Computed values

a shorted capacitor of monoclinic (P21/c) Hf0.5Zr0.5O2 (001) between Ti-ended TiN(111) electrodes (8 cation planes thick, ordered alloy, clamped to the polar phase's lattice, twofold axis a along the polar phase's long axis, rock-salt TiN strained to fit the film, abrupt single-domain model, at the wider of its two interfaces) was studied in r²SCAN+rVV10 (remark: not checked against measurements; the film reconstructed here), where its number of contacts from film Zr to electrode Ti, normalized by interface area equals 13.9 per nm², its shortest Zr(film)–Ti(electrode) distance equals 3.05 angstrom and its average Zr–Ti contact length (Zr in the film, Ti in the electrode) equals 3.47 angstrom.
a free-standing (011) film of 5 cation layers cut from antipolar orthorhombic (Pbca) ZrO2 (indexed on a 10.1 × 5.3 × 5.1 Å cell, bare) was studied in r²SCAN+rVV10 (remark: not checked against measurements; the k-mesh can miss a band edge), where its average ionization potential of the two surfaces equals 6.39 eV, its E_vac − E_CBM averaged over both faces equals 2.34 eV and its calculated Eg (counting any surface states) equals 4.05 eV.
Within PBEsol on HSE06 geometries, a complex of In replacing Zn and a Zn vacancy in wurtzite zinc(II) oxide (space group P6_3mc, #186) (charge +1, spin 1, about Cs symmetry, nucleus: Zn with 4 O at 1.93 to 2.02 Å, 2.02 Å from the atom with the most spin, mean of 2 alike) (remark: the isotropic part lacks core polarization) is found to have an isotropic hyperfine coupling constant of ⁶⁷Zn of -7.37 MHz and a b(⁶⁷Zn) (hyperfine convention A∥ = a + 2b) of 1.05 MHz.
F atom transfer from adsorbed PF3 to the Al-terminated RuAl(100) surface, leaving PF2* was studied in harmonic transition-state theory on RPBE//rev-vdW-DF2 (remark: an adsorbate has partly split; the saddle has no imaginary mode on a rigid slab), where its log10 of the forward rate constant in s⁻¹ at 200 °C equals 12.1, its log10 of the forward rate constant in s⁻¹ at 300 °C equals 12.1 and its log10 of the forward rate constant in s⁻¹ at 400 °C equals 12.1.